Calculated properties

[optB86b-vdW on r2SCAN geometries] CoSi2 (Fm-3m), Pd on Si's site, rich limits set by the pure elements or spontaneous vacancies, ignoring other compounds (remark: not checked against measurements): solution energy of Pd under Co-rich conditions, relative to bulk Pd = 0.53 eV, solution energy of Pd under Si-rich conditions, relative to bulk Pd = 1.20 eV
[r2SCAN+rVV10] initially clean monoclinic WO3(001) with 2.8 O per nm² each replaced by 2 Cl, 1.08 nm² cell: mean Bader charge of added Cl bonded to 1 W = -0.47 e, average Cl–W bond length of added Cl bonded to 1 W = 2.310 Å
[r2SCAN+rVV10] bare Ge(100), with buckled dimers (p(2×2)), C atom (bonded to H, C and 2 Co) of intact adsorbed dicobalt hexacarbonyl tert-butylacetylene, coverage 0.78 per nm² (remark: partly dissociated, with a bond stretched by over 18%): C–H bond length = 1.09 Å, d(C–C) = 1.40 Å, C–Co bond length = 1.97 Å, height z (z = 0 at the top heavy atom of the adsorbate-free surface) = 1.7 Å
[r2SCAN] tungsten carbide (P-6m2, #187), free-standing 1.28 nm thick (0001) film, 9 atomic layers, both faces W-terminated, with 6.8 Cl atoms/nm² adsorbed in an ordered layer on the top face, 300 K, current along [1-100] (remark: not checked against measurements; the adsorbed atoms are so close that they probably repel and overlap): Sharvin conductance per unit width with EF shifted by -0.2 eV = 5.33 G₀/nm, Sharvin conductance per unit width with EF shifted by -0.1 eV = 5.33 G₀/nm, Sharvin conductance per unit width with EF shifted by +0.1 eV = 6.01 G₀/nm, Sharvin conductance per unit width with EF shifted by +0.2 eV = 6.02 G₀/nm
[binary-encounter-Bethe (BEB) theory on G0W0 levels//ωB97X-D3(BJ)] gaseous In(NCO)2, name: bis(isocyanato)indium (remark: this method missed its lab check): maximum total electron-impact ionization cross section = 13.4 Å²
[optB88-vdW on rev-vdW-DF2 geometries] (111) face of bare silver, ordered monolayer of the alkyne C8H6 (R-C≡CH → RCC* + ½ H2, R = phenyl), 4.63 molecules per nm², 2 per cell (remark: not checked against measurements): reaction energy per molecule relative to the uncoated surface and gas-phase molecules (negative = favorable) = -0.57 eV
[DD-r2SCAN] bixbyite indium oxide (Ia-3, #206), Ag_In center, on the In site with 6 O neighbours at a mean 2.19 Å, net spin 1 μB at charge +1 and 0 μB at charge 0, in a metastable form at charge +1 (remark: such values missed their lab check): 0 K emission peak width (FWHM) for capture of a CBM electron by the +1 charge state = 0.47 eV
[B3LYP-D4/C-PCM with no outer waters] [Sn(C2HO4)(H2O)3]+ (solvent: water), roughly square pyramidal, singlet, ligand bound by 2 carboxyl O, protonated at carboxyl O; ligand, in any protonation state: oxalate: harmonic frequency of the highest-energy normal mode = 3819 cm-1
[HSE06 on r2SCAN geometries] amorphous In-Ga-Zn oxide (In:Ga:Zn = 3:1:1), O atom (bonded to 3 In and 1 Zn; 3.31 Å from the defect) at interstitial H (charge -1; as H on metal; nearest metals Ga at 1.8 Å, In at 1.9 Å, Zn at 3.0 Å, In at 3.4 Å and In at 3.4 Å) (remark: such values missed their lab check; a learned potential made the glass; usually not the lowest form at this charge): ¹⁷O C_Q = -2.08 MHz
[r2SCAN with HSE06 band edges] Al8SbAs7 (F-43m, #216), Na_i center, an ordered alloy, in the growth that favours it most, with chemical potentials relative to the elements of -0.66 eV for Na (remark: a lower state may be missing; not checked against measurements): energy of formation for net charge +1 with the electron chemical potential at the VBM = 0.38 eV, defect formation energy E^f for a mid-gap Fermi level = 1.20 eV
[HSE06 on r2SCAN geometries] amorphous In-Ga-Zn-O (In:Ga:Zn = 1:4:1), O atom (bonded to 2 In and 1 Ga at 1.84 to 2.33 Å), defect-free, quenched sample 5 (remark: such values missed their lab check; a learned potential made the glass): ¹⁷O C_Q = 4.84 MHz
[r2SCAN+rVV10//rev-vdW-DF2] (CH3)3CNH2 adsorbed on Ru(0001) precovered with 1.3 hfac per nm², 1.59 nm² cell, hfac: hexafluoroacetylacetonate (remark: the same calculation in rev-vdW-DF2 missed its lab check on clean surfaces): adsorbate binding energy (negative = attractive) = -2.30 eV
[RPBE//r2SCAN+rVV10] initially clean Si(100)-p(2×2) with buckled dimers after adsorption of 13.5 F atoms per nm², reaction HF(g) → F(surface) + 1/2 H2(g), 1.18 nm² cell (remark: r2SCAN+rVV10 missed its lab check on metals; a rebuilt layer, which a real surface needn't reach): average reaction energy from zero to this coverage = -1.35 eV
[HSE06 ΔSCF on r2SCAN+rVV10 geometries] amorphous InGaZnO4 surface with OH at an areal density of 6.9 nm⁻², surface O atom (bonded to H, and to Zr of the adsorbate; accepting an H bond from O, donating an H bond to O; 1.5 Å below the adsorbate-free surface's top heavy atom) beside the adsorbed product of the step O-H* + O-Zr(NMe2)3* → (O)2Zr(NMe2)2* + HNMe2 (earlier: Zr(NMe2)4 binds at O-H and loses NMe2 as HNMe2), coverage 0.86 per nm² (remark: its lab check passed, but had no case like this; one small patch, and a learned potential made the glass; the surface is metastable, as it has a lower form; the product may have lower forms): binding energy Eb of the oxygen 1s level with respect to the vacuum level of the surface without adsorbates (calibrated to one measured line) = 535.15 eV, O 1s core-level shift with respect to the substrate line = 0.61 eV
[r2SCAN+rVV10] a shorted capacitor of wurtzite AlN (0001) between Cr(001) electrodes, 8 cation planes thick, bcc Cr strained to fit the film, abrupt single-domain model, planes counted from the interface that the polarization points away from (remark: not checked against measurements): Fermi-level density of states of cation layer 7 = 0.0053 per eV per cation, Fermi-level density of states of cation layer 8 = 0.017 per eV per cation
[optB88-vdW//rev-vdW-DF2] CNH adsorbed on silicon-terminated IrSi(011) (lattice axes b < a < c) with a precoverage of 15.3 Si per nm², 1.57 nm² cell (remark: the same calculation in rev-vdW-DF2 missed its lab check on clean surfaces; the surface itself rearranges; an adsorbed state may be short-lived; the layer is metastable): formation energy (gas-phase references: CH4, NH3, H2) = 1.62 eV, change in adsorbate binding energy from the clean surface (positive = weakened, negative = strengthened) = -0.02 eV
[r2SCAN] interstitial O in amorphous Ga2O3, mean over sites (remark: a learned potential made the glass; not checked against measurements; it may sooner change its charge at most sites; a lower hop is often missed): lowest single-hop barrier (charge 0, the O-O bond passes to another pair of O) = 1.09 eV
[PW6B95-D3(BJ)//ωB97X-D3(BJ)] the gas-phase protolysis Ir(CH2CHCHCH2)Cp + HCOOH → Ir(CH2CHCHCH2)(HCOO) + CpH (remark: the same calculation in ωB97M-V missed its lab check on transition metals' reaction enthalpies): heat of reaction ΔH at 298 K = 124.7 kJ/mol
[HSE06 on r2SCAN geometries] rutile GeO2:Mo (P42/mnm) with Mo_Ge on 6.25% of Ge sites, 2.2×10²¹ cm⁻³, periodic array of neutral dopants, at the undoped r2SCAN lattice, no spin-orbit coupling (remark: not checked against measurements): spin magnetic moment per dopant atom = 2 μB, μ(Mo) = 1.68 μB, moment carried by the atoms neighbouring molybdenum = 0.04 μB
[rev-vdW-DF2] SiH3SiHSiH3 on N(CH3)2-covered, Si-terminated TaSi2(10-12) (N(CH3)2 coverage 3.9 nm⁻²), 1.53 nm² cell (remark: this method missed its lab check on clean surfaces; the layer rearranges into a higher form than its reference, and a lower one may exist; an adsorbed state may be short-lived; an adsorbate has partly split): change in adsorbate binding energy from the clean surface (positive = weakened, negative = strengthened) = 0.91 eV
[r2SCAN on HSE06 geometries] baddeleyite (zirconia), Y_Zr-Sc_Zr, charge -1, spin 1/2, about C1 symmetry, nucleus: Zr with 7 O at 2.06 to 2.19 Å, 2.18 Å from the atom with the most spin (remark: this charge is never the stable one; the isotropic part is numerically unsure by about 3 MHz; the isotropic part lacks core polarization; in a test radical the isotropic part was over 25% off the all-electron value): isotropic component of the ⁹¹Zr hyperfine tensor = 9.99 MHz
[HSE06-D3(BJ)//r2SCAN+rVV10] amorphous Ta2O5 with 4.7 OH per nm², etch step *Ta + *OH + HF(g) → *Ta-F + H2O(g) (HF turning OH into H2O), at a site with one Ta that starts bonded to O at 1.90, O at 1.90, O at 1.90, O at 2.04, O at 2.09 and O at 2.10 Å, 1.27 nm² cell (remark: not checked against measurements; a better way to the gas may need less; a higher saddle may lie on the way; one patch of a glass that a learned potential made; other bonds change too; the saddle covers only a later part of the step; the surface is metastable, as it has a lower form): maximum energy increase from any state to any later state along the reaction path, counting desorption = 1.44 eV
[HSE06+D3(BJ)//r2SCAN+rVV10] Co_2 on clean AlN(10-10), lowest form found, unreacted with the surface (remark: the same calculation in r2SCAN+rVV10 missed its lab check): −E_form per atom of the adsorbed cluster, relative to isolated adatoms (positive = stable) = 0.38 eV, E_(N−1) + E1 − EN (adsorbed clusters and isolated adatom) = 0.77 eV, Eb/n relative to isolated gas-phase atoms (positive = bound) = 2.73 eV
[PBEsol (partly with r2SCAN force constants) + T-matrix and Boltzmann transport] 4H-silicon carbide (P63mc, #186), Cl_C center, 4H polytype, hexagonal (h) C site, neutral, 1 unpaired electron, 1e20 defects/cm³ (remark: the same calculation in r2SCAN missed its lab check; leaves out scattering by the defect's spin or reorientation; from a small supercell, whose images affect the defect strongly): κL (⊥ c, 300 K) = 197 W/m·K, κph(300 K) along c = 175 W/m·K
[r2SCAN] indium phosphide, N_P-Be_In, charge +2, Cs symmetry, local vibrational mode: the 9th highest of 9 found about its light atoms, in a phonon gap (remark: its lab check passed, but had no case like this): ν_harm = 194 cm-1, ν̃_harm (¹⁴N → ¹⁵N at the defect's N) = 191 cm-1
[HISS] V_O defect in amorphous In-Sc oxide, In/Sc = 5/1, mean over sites (remark: a learned potential made the glass; leaves out levels buried in the valence band, so may be too shallow): filled Kohn-Sham defect level relative to the conduction band minimum, charge 0 = -1.61 eV
[r2SCAN] Ta2N (P-3m1), free-standing 0.98 nm thick (0001) film, 6 atomic layers, both faces Ta-terminated and cut 1.26 Å above the next N layer: relaxed interlayer distance between layers 1 and 2 from the top = 1.255 Å, relaxed interlayer distance between layers 2 and 3 from the top = 1.251 Å, relaxed interlayer distance between layers 3 and 4 from the top = 2.350 Å
[DD-PBE0 on HSE06 geometries] monoclinic HfO2 (P21/c), S on O's site next to Ta on Hf's site, charge -1, spin 1, on the O site with 3 Hf at a mean 2.08 Å, about C1 symmetry, nucleus: Ta with 6 O at 2.14 to 2.24 Å and 1 S at 2.33 Å, part of the defect and with the most spin (remark: transition-metal guests' couplings missed their lab check; the orbital term is left out, and may be large; the isotropic part lacks core polarization): A_dip(¹⁸¹Ta) (A∥ = A_iso + 2A_dip) = 20.6 MHz
[r2SCAN] amorphous In-Ga-Zn-O (In:Ga:Zn = 3:2:1), In atom (neighbours O at 2.08, 2.14, 2.22 and 2.33 Å; H at 1.76 Å; nearest metal Ga at 2.88 Å; 1.76 Å from the defect) at interstitial H (charge -1; as H on metal; nearest metals In at 1.8 Å, In at 2.2 Å, Ga at 3.0 Å, Zn at 3.6 Å and In at 3.7 Å) (remark: such values missed their lab check, which had only other elements; a learned potential made the glass; usually not the lowest form at this charge; includes a lasting rearrangement of the glass): ¹¹⁵In quadrupolar coupling constant C_Q = -227 MHz, EFG asymmetry parameter η = 0.89
[ωB97X-D3(BJ)] gaseous MnCp(CO)2(PH3), name: dicarbonyl(cyclopentadienyl)(phosphine)manganese: stockholder (Hirshfeld) charge on Mn = -0.04 e, Hirshfeld charge on the Cp ligand = 0.05 e, sum of the C and O Hirshfeld charges in each carbonyl ligand = -0.09 e, Hirshfeld fragment charge q(phosphine) = 0.17 e
[RPBE//r2SCAN+rVV10] crystalline MgCl2 (R-3m), etch reaction MgCl2(s) + PF3(g) → MgCl2(PF3)(g) (remark: only r2SCAN+rVV10 has a lab check's verdict): overall reaction energy per atom removed = 1.44 eV
[PBEsol] a-SiO2 with 4.1 surface OH sites per nm², band of the bend of OH bonded to Si (mixed with the Si-O stretch of OH bonded to Si; the lower in wavenumber of 2 such; 3 modes per cell) at the reacting site after the step O-H* + HfCl4 → O-HfCl3* + HCl, 1.5 nm² cell (remark: not checked against measurements; one small patch, and a learned potential made the glass; the product may have lower forms): IIR per cell (E ⊥ surface) = 29 km/mol